At the DFT-r2SCAN level, tetragonal Cd2OSe (I-42d) shows a rms displacement along one axis at 298 K (Cd) of 0.127 Å, a rms displacement along one axis at 298 K (O) of 0.106 Å and a rms displacement along one axis at 298 K (Se) of 0.120 Å.
According to DFT-r2SCAN, tetragonal Rh2CoSn (I4/mmm) has a rms displacement along one axis at 298 K (Rh) of 0.073 Å, a rms displacement along one axis at 298 K (Co) of 0.075 Å and a rms displacement along one axis at 298 K (Sn) of 0.070 Å.
At the r2SCAN+rVV10 level, orthorhombic RbMgAuSe2 (Cmme) shows a rms displacement along one axis at 298 K (Rb) of 0.179 Å, a rms displacement along one axis at 298 K (Mg) of 0.153 Å, a rms displacement along one axis at 298 K (Au) of 0.161 Å and a rms displacement along one axis at 298 K (Se) of 0.145 Å.
According to DFT-r2SCAN, trigonal BiGaSeO6 (P-31c) has a rms displacement along one axis at 298 K (Bi) of 0.079 Å, a rms displacement along one axis at 298 K (Ga) of 0.069 Å, a rms displacement along one axis at 298 K (Se) of 0.059 Å and a rms displacement along one axis at 298 K (O) of 0.082 Å.
According to DFT-r2SCAN, cubic Ba2AlTaO6 (Fm-3m) has a rms displacement along one axis at 298 K (Ba) of 0.065 Å, a rms displacement along one axis at 298 K (Al) of 0.064 Å, a rms displacement along one axis at 298 K (Ta) of 0.050 Å and a rms displacement along one axis at 298 K (O) of 0.070 Å.
At the DFT-r2SCAN level, orthorhombic Ru4Si3 (Pnma) shows a rms displacement along one axis at 298 K (Ru) of 0.060 Å and a rms displacement along one axis at 298 K (Si) of 0.072 Å.
At the DFT-r2SCAN level, ZrTi2Ga4 (I4/mmm) shows a rms displacement along one axis at 298 K (Zr) of 0.078 Å, a rms displacement along one axis at 298 K (Ti) of 0.070 Å and a rms displacement along one axis at 298 K (Ga) of 0.083 Å.
According to DFT-r2SCAN, tetragonal Li2U3O7(PO4)2 (I4_1/amd) has a rms displacement along one axis at 298 K (Li) of 0.149 Å, a rms displacement along one axis at 298 K (U) of 0.081 Å, a rms displacement along one axis at 298 K (P) of 0.081 Å and a rms displacement along one axis at 298 K (O) of 0.125 Å.
According to r2SCAN+U, tetragonal Mg14NiMnO16 (P4/mmm) has a rms displacement along one axis at 298 K (Mg) of 0.064 Å, a rms displacement along one axis at 298 K (Ni) of 0.059 Å, a rms displacement along one axis at 298 K (Mn) of 0.062 Å and a rms displacement along one axis at 298 K (O) of 0.064 Å.
According to r2SCAN+U+rVV10, cubic Rb2NiCl6 (Fm-3m) has a rms displacement along one axis at 298 K (Rb) of 0.147 Å, a rms displacement along one axis at 298 K (Ni) of 0.114 Å and a rms displacement along one axis at 298 K (Cl) of 0.144 Å.
According to r2SCAN+rVV10, Ba2InSbO (P21/m) has a rms displacement along one axis at 298 K (Ba) of 0.113 Å, a rms displacement along one axis at 298 K (In) of 0.112 Å, a rms displacement along one axis at 298 K (Sb) of 0.111 Å and a rms displacement along one axis at 298 K (O) of 0.116 Å.
At the DFT-r2SCAN level, orthorhombic K2Pd3S4 (Fddd) shows a rms displacement along one axis at 298 K (K) of 0.196 Å, a rms displacement along one axis at 298 K (Pd) of 0.132 Å and a rms displacement along one axis at 298 K (S) of 0.143 Å.
According to DFT-r2SCAN, YScO2Te (P21/m) has a rms displacement along one axis at 298 K (Y) of 0.074 Å, a rms displacement along one axis at 298 K (Sc) of 0.079 Å, a rms displacement along one axis at 298 K (O) of 0.081 Å and a rms displacement along one axis at 298 K (Te) of 0.091 Å.
According to DFT-r2SCAN, La2Pd2O5 (P42/m) has a rms displacement along one axis at 298 K (La) of 0.070 Å, a rms displacement along one axis at 298 K (Pd) of 0.063 Å and a rms displacement along one axis at 298 K (O) of 0.078 Å.
At the r2SCAN+U level, rhombohedral CoIrF6 (R-3) shows a rms displacement along one axis at 298 K (Co) of 0.091 Å, a rms displacement along one axis at 298 K (Ir) of 0.081 Å and a rms displacement along one axis at 298 K (F) of 0.115 Å.
According to r2SCAN+rVV10, BiGa2AlSe6 (C2/c) has a rms displacement along one axis at 298 K (Bi) of 0.150 Å, a rms displacement along one axis at 298 K (Ga) of 0.139 Å, a rms displacement along one axis at 298 K (Al) of 0.138 Å and a rms displacement along one axis at 298 K (Se) of 0.148 Å.
At the r2SCAN+U+rVV10 level, hexagonal Fr3Fe2Cl9 (P6_3/mmc) shows a rms displacement along one axis at 298 K (Fr) of 0.154 Å, a rms displacement along one axis at 298 K (Fe) of 0.139 Å and a rms displacement along one axis at 298 K (Cl) of 0.151 Å.
According to DFT-r2SCAN, trigonal Ba3ZnNb2O9 (P-3m1) has a rms displacement along one axis at 298 K (Ba) of 0.079 Å, a rms displacement along one axis at 298 K (Zn) of 0.080 Å, a rms displacement along one axis at 298 K (Nb) of 0.058 Å and a rms displacement along one axis at 298 K (O) of 0.086 Å.
According to r2SCAN+rVV10, monoclinic NbS2Cl2 (C2/m) has a rms displacement along one axis at 298 K (Nb) of 0.087 Å, a rms displacement along one axis at 298 K (S) of 0.111 Å and a rms displacement along one axis at 298 K (Cl) of 0.108 Å.
According to DFT-r2SCAN, cubic Zn4SeS3 (P-43m) has a rms displacement along one axis at 298 K (Zn) of 0.104 Å, a rms displacement along one axis at 298 K (Se) of 0.090 Å and a rms displacement along one axis at 298 K (S) of 0.091 Å.
According to DFT-r2SCAN, monoclinic BaMg2Si2O7 (C2/c) has a rms displacement along one axis at 298 K (Ba) of 0.096 Å, a rms displacement along one axis at 298 K (Mg) of 0.090 Å, a rms displacement along one axis at 298 K (Si) of 0.074 Å and a rms displacement along one axis at 298 K (O) of 0.101 Å.
According to DFT-r2SCAN, hexagonal La2Zn6Ge3 (P-62m) has a rms displacement along one axis at 298 K (La) of 0.076 Å, a rms displacement along one axis at 298 K (Zn) of 0.110 Å and a rms displacement along one axis at 298 K (Ge) of 0.080 Å.
At the r2SCAN+U level, monoclinic Ba4Fe2WMoO12 (C2) shows a rms displacement along one axis at 298 K (Ba) of 0.080 Å, a rms displacement along one axis at 298 K (Fe) of 0.071 Å, a rms displacement along one axis at 298 K (W) of 0.057 Å, a rms displacement along one axis at 298 K (Mo) of 0.059 Å and a rms displacement along one axis at 298 K (O) of 0.087 Å.
According to DFT-r2SCAN, monoclinic NiPdSi2 (P2_1/m) has a rms displacement along one axis at 298 K (Ni) of 0.074 Å, a rms displacement along one axis at 298 K (Pd) of 0.069 Å and a rms displacement along one axis at 298 K (Si) of 0.075 Å.